Relaxed structures from a DFT study of an ordered monolayer of the thiol C11H24S (R-SH → RS* + H*, R = undecyl, H* on a surface anion) on bare rutile SnO2(110)

They can include metastable forms, forms that only their symmetry keeps from distorting, and reference structures, such as a clean host or a free molecule. Many lattices were held, and may come from another functional. Learned potentials proposed many of the starting structures, and made any amorphous part.

A slab (11 C, 24 H, 32 O, 1 S and 16 Sn atoms), relaxed in rev-vdW-DF2 with the first 24 atoms held:
84
Lattice="5.2423 3.6658 0 -3.8451 5.4987 0 0 0 48" pbc="T T F"
O 0.697 4.582 1
O 3.318 6.415 1
Sn -0.614 3.666 2.164
Sn 2.007 5.498 2.164
O 0.594 1.937 2.285
O 3.216 3.77 2.285
O -1.823 5.394 2.286
O 0.799 7.226 2.286
Sn 2.619 1.833 2.57
Sn 5.24 3.666 2.57
O 0.697 4.582 3.616
O 3.318 6.415 3.616
O 2.619 1.833 4.556
O 5.24 3.666 4.556
Sn 0.696 4.582 5.634
Sn 3.317 6.415 5.634
O 0.139 2.589 5.745
O 2.76 4.421 5.745
O -1.367 4.743 5.744
O 1.254 6.576 5.744
Sn 1.308 0.917 5.898
Sn 3.93 2.749 5.898
O 2.619 1.833 7.166
O 5.24 3.666 7.166
O 0.718 4.554 7.762
O 3.334 6.389 7.766
Sn -0.589 3.666 9.076
O -1.771 5.343 9.141
Sn 1.998 5.473 9.082
O 0.828 7.16 9.149
O 0.571 1.974 9.236
O 3.189 3.803 9.236
Sn 1.412 9.14 9.241
Sn -1.217 7.315 9.291
O -1.952 2.793 10.367
O 0.68 4.598 10.495
O -3.763 5.383 11.271
O -1.173 7.242 11.38
Sn -1.91 2.732 12.35
O 0.108 2.545 12.522
O 2.814 4.433 12.453
Sn 0.737 4.536 12.652
O -1.351 4.658 12.732
Sn -2.558 6.344 12.705
O 1.33 6.535 12.732
Sn 0.147 8.244 12.685
O 5.197 3.705 13.97
O -1.22 7.323 14.021
H 2.127 2.523 14.576
H 2.904 5.557 14.912
S 0.931 4.13 15.123
H 0.866 7.048 15.524
C 2.177 5.344 15.719
H -2.061 4.28 15.772
C 1.549 6.614 16.272
H 5.109 3.843 16.542
H 2.757 4.815 16.495
C -2.646 3.989 16.665
H -1.693 6.632 16.798
H 0.927 6.35 17.146
C -3.277 5.237 17.278
H -1.923 3.549 17.379
H 0.243 2.481 17.69
C -2.253 6.293 17.691
H 2.617 3.329 18.029
H 1.365 8.614 18.163
C 0.954 1.994 18.387
H -1.502 5.835 18.365
H 0.605 4.698 18.752
C 1.967 3.028 18.874
H 2.926 5.642 19.05
H 0.35 1.641 19.246
C 1.313 4.266 19.486
H 2.642 2.561 19.618
H 0.914 6.98 19.77
C 2.307 5.342 19.919
H -2.018 4.329 20.032
H 0.697 3.962 20.354
C 1.634 6.581 20.508
H 3.014 4.917 20.659
C -2.617 4.01 20.9
H -3.129 4.901 21.298
H 1.033 6.285 21.388
H -1.916 3.653 21.672

A slab (11 C, 24 H, 32 O, 1 S and 16 Sn atoms), relaxed in rev-vdW-DF2 with the first 24 atoms held:
84
Lattice="-6.4663 3.6658 0 -5.2423 -3.6658 0 0 0 48" pbc="T T F"
O -7.167 -0.917 1
O -4.546 0.916 1
Sn -5.856 0 2.164
Sn -3.235 1.833 2.164
O -4.648 -1.729 2.285
O -9.686 -0.105 2.286
O -2.027 0.104 2.285
O -7.065 1.728 2.286
Sn -2.623 -1.833 2.57
Sn -0.002 0 2.57
O -7.167 -0.917 3.616
O -4.546 0.916 3.616
O -2.624 -1.833 4.556
O -0.003 0 4.556
Sn -7.167 -0.917 5.634
Sn -4.546 0.916 5.634
O -5.103 -1.077 5.745
O -9.231 -0.756 5.744
O -2.482 0.756 5.745
O -6.61 1.077 5.744
Sn -3.934 -2.749 5.898
Sn -1.313 -0.916 5.898
O -2.623 -1.833 7.166
O -0.002 0 7.166
O -7.156 -0.932 7.764
O -4.524 0.887 7.763
Sn -8.451 -1.833 9.08
Sn -5.865 -0.023 9.076
O -4.678 -1.696 9.226
O -9.647 -0.167 9.151
O -2.045 0.144 9.226
O -7.02 1.672 9.152
Sn -9.077 1.816 9.247
Sn -6.455 3.648 9.283
O -4.564 0.94 10.362
O -7.178 -0.896 10.503
O -9.02 1.73 11.279
O -6.415 3.597 11.363
Sn -4.514 0.869 12.341
O -2.498 0.71 12.491
O -5.057 -1.072 12.551
O -9.248 -0.865 12.728
Sn -7.154 -0.944 12.667
Sn -10.336 0.901 12.695
O -6.504 1.054 12.717
Sn -7.781 2.685 12.693
O -5.264 -3.635 14.024
O -9.058 1.794 13.963
H -5.755 -2.917 14.56
H -3.67 1.168 14.848
S -6.842 -1.24 15.134
C -3.17 1.659 15.703
H -5.968 1.797 15.703
H -9.457 -0.113 15.769
C -9.346 -1.02 16.389
H -2.881 0.84 16.381
H -8.283 2.351 16.641
C -5.472 2.021 16.665
H -5.19 -3.397 17.055
H -5.349 1.049 17.177
H -8.877 -0.692 17.336
C -6.379 2.921 17.503
C -7.8 2.375 17.639
H -4.093 -0.917 17.671
H -7.757 1.319 17.969
H -2.16 0.582 18.356
H -5.934 3.051 18.51
C -2.192 -0.494 18.621
C -3.646 -0.96 18.685
H -6.394 -0.585 18.714
H -3.678 -2.026 18.979
H -4.461 0.927 19.358
H -1.744 -0.556 19.633
C -5.952 -0.596 19.732
H -8.727 -0.178 19.733
C -4.496 -0.14 19.654
H -5.991 -1.65 20.067
H -6.755 1.319 20.324
C -8.262 -0.187 20.733
H -4.044 -0.186 20.665
C -6.805 0.268 20.663
H -8.34 -1.215 21.123
H -8.864 0.468 21.385
H -6.362 0.254 21.676
